HfGa (Cmcm)
functional: r²SCAN
absorption of a small sphere in water (400 to 700 nm): 16 μm²/μm³
absorption of a small sphere in water (700 to 1350 nm): 6.9 μm²/μm³

La₂HfIr₄Si₃ (P4̄m2)
functional: r²SCAN
absorption of a small sphere in water (400 to 700 nm): 11 μm²/μm³
absorption of a small sphere in water (700 to 1350 nm): 6.0 μm²/μm³

Sc₂BiS (R3̄m)
functional: r²SCAN
absorption of a small sphere in water (400 to 700 nm): 17 μm²/μm³
absorption of a small sphere in water (700 to 1350 nm): 7.5 μm²/μm³

Hf₂NbTe (P4/mmm)
functional: r²SCAN
absorption of a small sphere in water (400 to 700 nm): 14 μm²/μm³
absorption of a small sphere in water (700 to 1350 nm): 4.1 μm²/μm³

CaPdAuGe (P4/nmm)
functional: r²SCAN
absorption of a small sphere in water (400 to 700 nm): 24 μm²/μm³
absorption of a small sphere in water (700 to 1350 nm): 7.9 μm²/μm³

Mg₈RhCu₂ (C2/m)
functional: r²SCAN
absorption of a small sphere in water (400 to 700 nm): 15 μm²/μm³
absorption of a small sphere in water (700 to 1350 nm): 3.4 μm²/μm³

VMoIr₂ (P4/mmm)
functional: r²SCAN
absorption of a small sphere in water (400 to 700 nm): 7.9 μm²/μm³
absorption of a small sphere in water (700 to 1350 nm): 4.0 μm²/μm³

Ba2SiN2 (Cmce)
functional: r²SCAN
absorption of a small sphere in water (400 to 700 nm): 9.9 μm²/μm³
absorption of a small sphere in water (700 to 1350 nm): 11 μm²/μm³

Ti₄AuIn (Cmmm)
functional: r²SCAN
absorption of a small sphere in water (400 to 700 nm): 14 μm²/μm³
absorption of a small sphere in water (700 to 1350 nm): 4.1 μm²/μm³

BaCa2Pt (Cmcm)
functional: r²SCAN
absorption of a small sphere in water (400 to 700 nm): 40 μm²/μm³
absorption of a small sphere in water (700 to 1350 nm): 7.8 μm²/μm³

Y₆Pt₂Al (Immm)
functional: r²SCAN
absorption of a small sphere in water (400 to 700 nm): 21 μm²/μm³
absorption of a small sphere in water (700 to 1350 nm): 5.4 μm²/μm³

Hf6O (R-3)
functional: r²SCAN
absorption of a small sphere in water (400 to 700 nm): 13 μm²/μm³
absorption of a small sphere in water (700 to 1350 nm): 4.3 μm²/μm³